Computed values

NiHf$_{4}$P [P4/mcc, tetragonal], r2SCAN lattice parameters and atomic positions by LAK -> ρ₀λ product along a (constant mean free path approximation) 22.3 ×10⁻¹⁶ Ω m², ρ₀λ product along c (constant mean free path approximation) 13.3 ×10⁻¹⁶ Ω m², ρ$_{0λ}$ from the directionally averaged conductivity in the constant-mean-free-path approximation 18.2 ×10⁻¹⁶ Ω m²
CrB-type HfAl [Cmcm] by DFT (r2SCAN) (remark: not checked against measurements) -> ρ₀λ product along a (constant mean free path approximation) 7.08 ×10⁻¹⁶ Ω m², ρ₀λ product along b (constant mean free path approximation) 21.3 ×10⁻¹⁶ Ω m², ρ₀λ product along c (constant mean free path approximation) 20.0 ×10⁻¹⁶ Ω m², ρλ averaged over directions at constant λ 12.6 ×10⁻¹⁶ Ω m²
L12 ZrIr3 [Pm-3m] by DFT-PBEsol (remark: not checked against measurements) -> ρ₀ × λ, isotropic constant electron mean free path 7.83 ×10⁻¹⁶ Ω m²
B2 CdAu by LAK (remark: not checked against measurements; the lattice has imaginary phonons at 295 K in one or more functionals) -> ρ₀ × λ, isotropic constant electron mean free path 9.34 ×10⁻¹⁶ Ω m²
Ni$_{2}$Hf$_{3}$Si$_{3}$ [Cmcm, orthorhombic], structure optimized with r2SCAN, axes chosen so that c > b > a by r²SCAN with spin–orbit coupling -> ρ₀λ product along a (constant mean free path approximation) 27.3 ×10⁻¹⁶ Ω m², ρ₀λ product along b (constant mean free path approximation) 15.6 ×10⁻¹⁶ Ω m², ρ₀λ product along c (constant mean free path approximation) 17.1 ×10⁻¹⁶ Ω m², ρ$_{0λ}$ from the directionally averaged conductivity in the constant-mean-free-path approximation 18.8 ×10⁻¹⁶ Ω m²
Li2AgSn2 [I41/amd], r2SCAN structure by DFT-PBEsol -> ρ₀λ product along a (constant mean free path approximation) 19.4 ×10⁻¹⁶ Ω m², ρ₀λ product along c (constant mean free path approximation) 28.6 ×10⁻¹⁶ Ω m², ρ$_{0λ}$ from the directionally averaged conductivity in the constant-mean-free-path approximation 21.7 ×10⁻¹⁶ Ω m²
LiPdGa2 [Fm-3m], r2SCAN structure by DFT-PBEsol -> ρ₀ × λ, isotropic constant electron mean free path 11.0 ×10⁻¹⁶ Ω m²
hcp Re, r2SCAN lattice parameters and atomic positions by r²SCAN with spin–orbit coupling (remark: the lattice has imaginary phonons at 295 K in one or more functionals) -> ρ₀λ product along a (constant mean free path approximation) 8.35 ×10⁻¹⁶ Ω m², ρ₀λ product along c (constant mean free path approximation) 7.18 ×10⁻¹⁶ Ω m², ρ$_{0λ}$ from the directionally averaged conductivity in the constant-mean-free-path approximation 7.92 ×10⁻¹⁶ Ω m²
AuCu3-type Pd$_{3}$La, r2SCAN lattice parameters and atomic positions by r²SCAN with spin–orbit coupling -> ρ₀ × λ, isotropic constant electron mean free path 18.9 ×10⁻¹⁶ Ω m²
Nb3Ir [Pm-3n], r2SCAN structure by hybrid DFT (HSE06) -> ρ₀ × λ, isotropic constant electron mean free path 16.5 ×10⁻¹⁶ Ω m²
Heusler GaNbNi$_{2}$, r2SCAN lattice parameters and atomic positions by DFT-PBEsol (remark: the lattice has imaginary phonons at 295 K in one or more functionals) -> ρ₀ × λ, isotropic constant electron mean free path 12.6 ×10⁻¹⁶ Ω m²
In$_{7}$SrK$_{2}$ [Cmcm, orthorhombic], structure optimized with r2SCAN, axes chosen so that c > b > a by DFT-PBEsol -> ρ₀λ product along a (constant mean free path approximation) 30.6 ×10⁻¹⁶ Ω m², ρ₀λ product along b (constant mean free path approximation) 43.3 ×10⁻¹⁶ Ω m², ρ₀λ product along c (constant mean free path approximation) 47.5 ×10⁻¹⁶ Ω m², ρ$_{0λ}$ from the directionally averaged conductivity in the constant-mean-free-path approximation 39.0 ×10⁻¹⁶ Ω m²